First-principles data

Calculations on hexagonal Mg3Y3PtCu2 in P-62m (under an applied pressure of 8 GPa) with PBEsol yield a density of states within about 0.2 eV of the Fermi energy of 0.954 states/eV per atom. Calculations on Co3FeNi4 in Cm with PBEsol yield a density of states within about 0.2 eV of the Fermi energy of 1.082 states/eV per atom, a spin polarisation of the electronic states near the Fermi level of -68.57 % and a maximum site-projected spin moment of 2.535 Bohr magnetons. With HSE12, we obtain for rhombohedral PtP in R-3m a density of states within about 0.2 eV of the Fermi energy of 0.381 states/eV per atom and an avg. Fermi velocity v_F of 8.271 10⁵ m/s. Calculations on tetragonal Sc2TiNbGe2 in P-4m2 (+3% (001) biaxial strain) with OFR2 yield a density of states within about 0.2 eV of the Fermi energy of 0.663 states/eV per atom. Calculations on hexagonal Pd2Pb in P6_3/mmc with r2SCAN yield a density of states within about 0.2 eV of the Fermi energy of 0.474 states/eV per atom. Calculations on hexagonal MnAl6Pb2 in P-62m with r2SCAN+rVV10 yield a density of states within about 0.2 eV of the Fermi energy of 0.342 states/eV per atom, a spin polarisation of the electronic states near the Fermi level of -24.75 % and a maximum site-projected spin moment of 1.431 Bohr magnetons. Calculations on monoclinic BaTi2GaO6 in Cm with AM05 yield a density of states within about 0.2 eV of the Fermi energy of 0.325 states/eV per atom, a spin polarisation of the electronic states near the Fermi level of 57.63 % and a maximum site-projected spin moment of 0.522 Bohr magnetons. With vdW-DF-C09, we obtain for AuF3 in C2/m (on the lattice of CuF3) (remark: doubtful: a missing or small moment may come from starting with too little spin, or none) a density of states within about 0.2 eV of the Fermi energy of 0.444 states/eV per atom. With HLE17, we obtain for rhombohedral Ti2InN in R3m a density of states within about 0.2 eV of the Fermi energy of 0.671 states/eV per atom and an avg. Fermi velocity v_F of 2.182 10⁵ m/s. Calculations on tetragonal VFe3 in I4/mmm with AM05+SOC (remark: doubtful) yield a density of states within about 0.2 eV of the Fermi energy of 0.771 states/eV per atom, a maximum site-projected spin moment of 2.294 Bohr magnetons and a maximum on-site orbital magnetic moment (absolute value) of 0.062 Bohr magnetons. Calculations on tetragonal ZrMnGe in I4/mmm (uniaxial [001] strain of +2.25%) with LDA yield a density of states within about 0.2 eV of the Fermi energy of 0.825 states/eV per atom, a spin polarisation of the electronic states near the Fermi level of 35.77 %, a maximum site-projected spin moment of 1.550 Bohr magnetons, a strain energy of 3.395 meV/atom and a uniaxial tensile stress (negative in compression) of 2.087 GPa. With vdW-DF-C09, we obtain for TaMoB in Cmcm a density of states within about 0.2 eV of the Fermi energy of 0.371 states/eV per atom.